Calculated properties

HZO (#7), gallium on the hafnium site paired with nitrogen on the oxygen site, polar orthorhombic phase, Hf and Zr in alternate (001) planes, charge -1, spin 1/2, on the O site with 2 Hf and 1 Zr at a mean 2.11 Å, about C1 symmetry, nucleus: O with 2 Zr at 2.05 to 2.15 Å and 1 Hf at 2.13 Å, 2.86 Å from the atom with the most spin
functional: HSE06
remark: this charge is never the stable one
smallest-magnitude principal value of the ¹⁷O hyperfine tensor: -4.76 MHz
¹⁷O A-tensor eigenvalue of intermediate magnitude: -4.85 MHz
oxygen-17 hyperfine interaction tensor eigenvalue farthest from zero: -15.6 MHz
core correction A<sub>1c</sub> to the ¹⁷O Fermi-contact hyperfine coupling: 2.73 MHz

corundum (alumina), zinc on the aluminum site paired with zirconium on the aluminum site, charge +1, spin 1/2, about C1 symmetry, nucleus: O with 4 Al at 1.88 to 2.04 Å, 2.42 Å from the atom with the most spin
functional: HSE06
smallest-magnitude principal value of the ¹⁷O hyperfine tensor: 4.77 MHz
¹⁷O A-tensor eigenvalue of intermediate magnitude: 4.92 MHz
oxygen-17 hyperfine interaction tensor eigenvalue farthest from zero: -92.8 MHz
core correction A<sub>1c</sub> to the ¹⁷O Fermi-contact hyperfine coupling: 27.2 MHz

monoclinic ZrO2 (P21/c), F on O's site next to Sr on Zr's site, charge 0, spin 1/2, on the O site with 3 Zr at a mean 2.09 Å, about C1 symmetry, nucleus: O with 2 Zr at 2.05 to 2.12 Å, 1 O at 2.09 Å and 1 Sr at 2.38 Å, with the most spin
functional: HSE06
remark: this charge is never the stable one
smallest-magnitude principal value of the ¹⁷O hyperfine tensor: 34.1 MHz
¹⁷O A-tensor eigenvalue of intermediate magnitude: 35.7 MHz
oxygen-17 hyperfine interaction tensor eigenvalue farthest from zero: -236 MHz
core correction A<sub>1c</sub> to the ¹⁷O Fermi-contact hyperfine coupling: 77.9 MHz

monoclinic hafnium oxide, calcium on the hafnium site, charge -1, spin 1/2, about C1 symmetry, nucleus: O with 3 Hf at 2.04 to 2.16 Å, 2.65 Å from the atom with the most spin
functional: HSE06
remark: this charge is never the stable one
smallest-magnitude principal value of the ¹⁷O hyperfine tensor: -0.19 MHz
¹⁷O A-tensor eigenvalue of intermediate magnitude: -0.68 MHz
oxygen-17 hyperfine interaction tensor eigenvalue farthest from zero: -38.9 MHz
core correction A<sub>1c</sub> to the ¹⁷O Fermi-contact hyperfine coupling: 10.8 MHz